compound & symmetry & functional & remark & result \\
\hline
Zr2N & P-3m1 & r²SCAN & the magnetic order is undecided & largest atomic magnetic moment 0.08 μB; μ0M 0.13 T; absolute DOS spin polarization at EF 41 % \\
PrMoO4 & C2/c & r²SCAN & 4f moments left out; the magnetic order is undecided & largest atomic magnetic moment 0.44 μB; μ0M 0.00 T; E(lowest non-FM order) − E(FM) -1 meV per magnetic atom \\
Na15Ba12MoAs16 & Cm & r2SCAN+rVV10 & the magnetic order is undecided & largest atomic magnetic moment 1.33 μB; μ0M 0.02 T; absolute DOS spin polarization at EF 59 %; E(lowest non-FM order) − E(FM) 0.0 meV per magnetic atom \\
Fe3SnGe2 & P6/mmm & r²SCAN & - & largest atomic magnetic moment 2.42 μB; μ0M 0.00 T; absolute DOS spin polarization at EF 0.00 %; E(lowest non-FM order) − E(FM) -15 meV per magnetic atom \\